DFT results

Crystal & Symmetry & Case & Functional & Remark & Result \\
\hline
amorphous SiO$_2$ dried to 1.4 free OH per nm², with strained Si atoms exposed & - & reaction O-H* + Hf(NMe2)4 → O-Hf(NMe2)3* + HNMe2 (Hf(NMe2)4 = tetrakis(dimethylamido)hafnium) at a full inhibitor layer of butanethiol (bound by BuSH → C4H9S* + H*; 0.7 per nm²), 1.45 nm² supercell & ωB97M-V//r2SCAN+rVV10 & not checked against measurements; one patch of a glass that a learned potential made; the slab has a lower form & ΔE, separated reactants → adsorbed products -2.37 eV; reaction energy from the separated reactants to the separated products -1.65 eV \\
a free-standing (11-20) film of 6 cation layers cut from α (corundum, R-3c) Al2O3 & - & indexed on a 4.8 × 4.8 × 13.0 Å cell, bare & r2SCAN+rVV10 & not checked against measurements & surface stress component parallel to the 5.12 Å lattice vector (positive = tensile) 0.50 N/m; surface stress f$_⊥$ (perpendicular to the 5.12 Å cell edge, positive for tension) 3.37 N/m; magnitude of the surface stress f$_{xy}$ (x along the 5.12 Å cell edge) 1.27 N/m \\
polar tetragonal (P4mm) BaTiO$_3$(001) slab between the (001) faces of two short-circuited aluminum electrodes & - & 17 cation planes thick, ending in BaO, fcc Al strained to fit the film, abrupt single-domain model, at the interface that the polarization points toward & r2SCAN+rVV10 & not checked against measurements; an electrode reconstructed & vertical distance between the outermost film cations and the electrode's surface plane 2.82 Å; buckling of the first electrode layer 1.01 Å; Bader charge summed over the near half of the electrode, per interface area 3.35 e/nm²; avg. Bader charge, outermost film O -1.58 e; max. height of film O above the film's terminating cation layer 0.53 Å \\
hexagonal La2O3 & P-3m1 & interstitial O, in its lowest form at each charge & HSE06 & not checked against measurements & hydrostatic strain-induced shift in formation energy for charge state q = 0 at ΔV/V = -1.5% 164 meV; hydrostatic strain-induced shift in formation energy for charge state q = 0 at ΔV/V = +1.5% -157 meV; ΔE$_{form}$ (-2% biaxial strain, (001) plane, q = 0) 193 meV; ΔE$_{form}$ (+2% biaxial strain, (001) plane, q = 0) -202 meV; ΔE$_{form}$ (-1% strain, uniaxial stress ∥ [100], q = 0, most stable orientation) 0 meV; ΔE$_{form}$ (+1% strain, uniaxial stress ∥ [100], q = 0, most stable orientation) -52 meV \\
two-atom system of uncharged Fe and Sb in free space & - & lowest state identified, atoms colliding head-on, vs. initial relative kinetic energy & scalar-relativistic r2SCAN & not checked against measurements & apsis of the collision at 1 eV 1.890 Å; apsis of the collision at 3 eV 1.794 Å; apsis of the collision at 10 eV 1.605 Å; apsis of the collision at 30 eV 1.379 Å; apsis of the collision at 100 eV 1.106 Å; apsis of the collision at 300 eV 0.858 Å \\
amorphous In-Ga-Zn oxide (In:Ga:Zn = 1:1:2) & - & O atom (bonded to 1 Ga and 2 Zn at 1.80 to 1.95 Å), defect-free, quenched sample 2 & r2SCAN & such values missed their lab check; a learned potential made the glass & ¹⁷O QCC (C_Q) 4.40 MHz; EFG asymmetry parameter η 0.72 \\
overlayer of CHC on Si-terminated Mo$_3$Si(110) & - & surface cell area 1.35 nm² & rev-vdW-DF2 & - & work function at an adsorbate density of 5.9 nm⁻² 4.35 eV; average net Bader charge on each adsorbate at 5.9 nm^-2 -1.98 e \\
amorphous gallium zinc oxide with an atomic Ga:Zn ratio of 2:1 & - & Ga atom (neighbours O at 1.85, 1.87 and 1.92 Å; H at 1.58 Å; nearest metal Zn at 2.81 Å; 1.58 Å from the defect) at an O vacancy holding one H (charge +1; as H on metal; the missing O was bonded to 2 Ga and 1 Zn; nearest metals Ga at 1.8 Å, Zn at 2.2 Å, Ga at 2.8 Å, Ga at 3.1 Å and Ga at 3.3 Å) & r2SCAN ΔSCF & not checked against measurements; a learned potential made the glass; without the cell's charged background, about 0.2 eV higher per unit of positive charge & Ga 2p BE shift vs. mean Ga BE of the defect-free film -0.11 eV \\
an isolated pair of neutral He and Ba atoms & - & lowest electronic state found, relative to the separate atoms & scalar-relativistic CCSD(T) & not checked against measurements & potential energy of interaction with the atoms 0.8 Å apart 70.59 eV; potential energy of interaction with the atoms 0.9 Å apart 47.29 eV; potential energy of interaction with the atoms 1 Å apart 32.76 eV; potential energy of interaction with the atoms 1.1 Å apart 23.30 eV; potential energy of interaction with the atoms 1.2 Å apart 16.82 eV; potential energy of interaction with the atoms 1.3 Å apart 12.21 eV \\
a-InGaZnO$_4$ (low density, 5.53 g/cc) & - & Zn atom (bonded to 5 O; 3.97 Å from the defect) at interstitial H (charge -1; as H on metal; nearest metals In at 1.9 Å, In at 2.3 Å, Ga at 3.2 Å, In at 3.2 Å and In at 3.3 Å) & HSE06 on r2SCAN geometries & such values missed their lab check; a learned potential made the glass; usually not the lowest form at this charge & ⁶⁷Zn quadrupolar coupling constant C_Q 17.2 MHz \\
rhodium monoboride (RhB) & P6$_3$/mmc, No. 194 & after r2SCAN structural relaxation & LAK & - & Sharvin conductance per unit area through the (0001) plane 0.479 ×10¹⁵ S/m²; Sharvin conductance per unit area through the (10-10) plane 0.341 ×10¹⁵ S/m²; Sharvin conductance per unit area through the (11-20) plane 0.348 ×10¹⁵ S/m²; Sharvin conductance per unit area through the (10-11) plane 0.409 ×10¹⁵ S/m² \\
formation of cyclo[CCCHCHCHCH]* and CHC* from cyclo[C(CCH)CCHCHCHCH]* on the Ru(10-15) facet & - & - & rev-vdW-DF2 & - & r‡(C–C), breaking bond 2.10 Å; magnitude of the imaginary vibrational wavenumber at the saddle point, slab kept rigid 224 1/cm; total net Bader charge of the adsorbed species in the TS geometry -1.33 e; zero-point energy correction to the forward activation energy -0.06 eV \\
gas-phase protolysis MoH2Cp2 + N2H4 → MoH2(NH2NH)Cp + CpH & - & - & PBE0-D3(BJ)//ωB97X-D3(BJ) & the same calculation in ωB97M-V missed its lab check on activation energies & enthalpy of activation at 298 K (singlet pathway, from separated reactants) 147.6 kJ mol⁻¹ \\
asymmetric 73° grain boundary (4 -1 -3)/(-2 1 15) in D023 Al3Zr & - & - & r2SCAN + Landauer transport & this method missed its lab check on pure metals' clean boundaries & areal resistance 2.88 fΩ m²; mean electron reflection probability for incidence from the (4 -1 -3) grain 57.9 %; mean electron reflection probability for incidence from the (-2 1 15) grain 46.7 %; specific Landauer conductance (per unit area) 0.1817 ×10¹⁵ S/m² \\
diamond cubic Si & Fd-3m & interstitial B, charge 0, spin 1/2, about Cs symmetry, nucleus: Si with 1 B at 2.02 Å and 3 Si at 2.35 to 2.38 Å, 2.02 Å from the atom with the most spin & r2SCAN on HSE06 geometries & this charge is never the stable one; the isotropic part lacks core polarization & isotropic hyperfine interaction with the ²⁹Si nucleus -18.5 MHz; axial component b of the ²⁹Si hyperfine tensor (A∥ = a + 2b) -0.66 MHz \\
TiCl$_4$ on an initially clean (10-10) surface of AlN & - & adsorbed as the whole molecule, 1.08 per square nanometre & r2SCAN+rVV10 & partly dissociated, with a bond stretched by over 18% & shortest adsorbate–surface Cl–Al distance 2.24 Å; shortest adsorbate–surface Ti–N distance 1.94 Å; maximum change in Ti–Cl bond length upon adsorption 0.450 Å \\
amorphous InGaZnO_x (In/Ga/Zn molar ratio 2/1/1) & - & O atom (bonded to 1 In and 3 Zn; 2.79 Å from the defect) at an O vacancy holding two H (charge +2; as one H on metal and a hydroxyl; the missing O was bonded to 1 In, 1 Ga and 1 Zn; nearest metals Ga at 1.8 Å, Zn at 2.1 Å, In at 2.1 Å, Ga at 3.0 Å and Zn at 3.6 Å) & HSE06 on r2SCAN geometries & such values missed their lab check; a learned potential made the glass; includes a lasting rearrangement of the glass & ¹⁷O QCC (C_Q) 2.47 MHz \\
aqueous cleavage of the Si-P bond of SiH2(OH)-PH2 (a cluster model of phosphorus-doped silicon) by HF2⁻ & - & associative attack at 1 molar etchant, with 3 more water molecules included explicitly & DLPNO-CCSD(T)/CBS//B3LYP-D4 plus ωB97M-V/SMD solvation & this method missed its lab check; the change with temperature is unreliable; rough, as its top isn't a saddle & decadic logarithm of the Eyring–Polanyi rate per bond in s⁻¹ at 80 °C with etchant at 1 mol dm⁻³ 3.6 \\
a parallel bilayer of H-MoTe2 in AbA AbA stacking & - & under a vertical pressure of 8 GPa, sites lettered from the bottom, anions in capitals & rev-vdW-DF2 & not checked against measurements; sensitive to the choice of valence shells & ΔH relative to AbA BcB 463.57 meV per unit cell; interlayer separation measured between the facing planes of atoms 3.537 Å \\
β-Si3N4(0001) with 6.0 NH2 and 6.0 NH per nm² & - & C atom (in C10H24MoN3; bonded to 3 H and N; one of 2 alike) of the adsorbed product of the step N-H* + Mo(NtBu)2(NMe2)2 → N-Mo(NtBu)2(NMe2)* + HNMe2, coverage 0.67 per nm² & HSE06 ΔSCF on r2SCAN+rVV10 geometries & its lab check passed, but had no case like this; the product may have lower forms & binding energy E$_b$ of the carbon 1s level with respect to the vacuum level of the surface without adsorbates (calibrated to one measured line) 289.77 eV \\
α-AlF$_3$(01-12), 5c site & - & ligand transfer F* + SnCl4 → Cl* + SnFCl3, which hands Cl to a top Al atom (originally bonded to 5 F), 1.92 nm² surface cell & rev-vdW-DF2//r2SCAN+rVV10 & not checked against measurements; the ligand ends on another atom & reaction energy from the separated reactants to the separated products 0.68 eV \\
bare RuAl (110) substrate & - & surface Ru atom (bonded to 6 Al and 4 Ru, and to Cl of the adsorbate; level with the adsorbate-free surface's top heavy atom; one of 2 alike) beside reacted HfCl4 (split into Cl3Hf (on Al and Ru) and Cl (on Al and Ru)), adsorption density 1.00 nm⁻² & r2SCAN ΔSCF on r2SCAN+rVV10 geometries & its lab check passed, but had no case like this; its calibration, in a metal, may not carry over; other products may be lower & Ru 3d5/2 core-level binding energy relative to E$_F$ (calibrated against one experimental peak) 278.63 eV \\
Sc adatom on Al-terminated L12 Al3Sc(210) & - & ideal surface with the energetically preferred termination & PBEsol + transition-state theory with r2SCAN vibrations & the same calculation in r2SCAN missed its lab check on pure metals' adatoms; uses lower magnetic states in which it wasn't relaxed; this ideal face wouldn't be stable in equilibrium & log10 of the surface-defect hopping diffusivity in cm²/s at 300 °C, parallel to [001] -9.0 \\
oxygen vacancy in amorphous indium–gallium–zinc oxide (In:Ga:Zn atomic ratio 5:1:3) & - & avg. over O sites with 2 O–In, 1 O–Ga and 1 O–Zn bonds & r2SCAN & a learned potential made the glass; not checked against measurements & energy relative to the average O site, charge +2 0.09 eV \\
two-atom system of uncharged Rh and Au in free space & - & lowest state identified, atoms colliding head-on, vs. initial relative kinetic energy & scalar-relativistic LDA & not checked against measurements & apsis of the collision at 1 eV 1.875 Å; apsis of the collision at 3 eV 1.807 Å; apsis of the collision at 10 eV 1.660 Å; apsis of the collision at 30 eV 1.465 Å; apsis of the collision at 100 eV 1.211 Å; apsis of the collision at 300 eV 0.974 Å \\
bare tungsten(110) & - & butyl(dimethylamino)dimethylsilane adsorbed, 1.13 nm² supercell & optB88-vdW//r2SCAN+rVV10 & not checked against measurements; crowded by its periodic images & non-dissociative adsorption energy (negative if bound) -1.49 eV \\
zinc blende AlN with Sc on 41.7% of the cation sites & - & stress-free, one quasi-random Al28Sc20N48 cell & HSE06 on r2SCAN+rVV10 geometries & not checked against measurements & energy referenced to the wurtzite polymorph 158.4 meV per formula unit \\
F atom elimination from GaFCl upon gas-phase electron capture to leave the GaCl⁻ anion & - & - & r2SCAN-D4//ωB97X-D3(BJ) & not checked against measurements & thermochemical reaction threshold ΔE(0 K) 2.95 eV \\
amorphous InGaZnO_x (In/Ga/Zn molar ratio 1/4/1) & - & In atom (bonded to 6 O; 3.10 Å from the defect) at interstitial H (charge -1; as a hydroxyl; nearest metals Ga at 2.4 Å, Ga at 2.5 Å, Ga at 2.9 Å, In at 3.1 Å and Ga at 3.3 Å) & HSE06 on r2SCAN geometries & such values missed their lab check, which had only other elements; a learned potential made the glass; metals trap two of the electrons, and in HSE06 such forms are almost never as stable as charge +1 & C_Q (e²qQ/h) of ¹¹⁵In 212 MHz \\
clean m-HfO$_2$(-111) & - & surface O atom (bonded to 2 Hf, and to Hf of the adsorbate; 0.1 Å above the adsorbate-free surface's top heavy atom) beside intact adsorbed HfCp(NMe2)3, adsorption density 0.76 nm⁻² & r2SCAN ΔSCF on r2SCAN+rVV10 geometries & its lab check passed, but had no case like this & binding energy E$_b$ of the oxygen 1s level with respect to the vacuum level of the surface without adsorbates (calibrated to one measured line) 534.83 eV; binding energy offset of the oxygen 1s photoemission peak from the substrate's own peak -0.66 eV; O 1s BE shift from the substrate line (initial-state part only) -0.62 eV; final-state contribution to the O 1s core-level shift relative to the substrate peak -0.04 eV \\
bixbyite diindium trioxide & - & point defect F$_\text{i}$, charge 0, spin 1/2, about C1 symmetry, nucleus: In with 6 O at 2.10 to 2.23 Å, 2.11 Å from the atom with the most spin & HSE06 & - & C$_Q$(¹¹⁵In) 145 MHz; EFG asymmetry parameter η 0.71; Voronoi atomic spin population ρ -0.005 electrons; l = 0 projected spin population in the atom's PAW sphere -0.005 electrons; p-orbital spin population in the atom's PAW sphere -0.006 electrons; N$_d$↑ − N$_d$↓ in the atom's PAW sphere 0.001 electrons \\
gas-phase Si$_2$H$_6$ activation by Ru(CO)$_4$ through oxidative addition to yield Ru(SiH$_3$)$_2$(CO)$_4$ & - & - & PBE0-D3(BJ)//ωB97X-D3(BJ) & the same calculation in ωB97M-V missed its lab check on activation energies & enthalpy of activation at 298 K (singlet pathway, from separated reactants) -24.5 kJ mol⁻¹ \\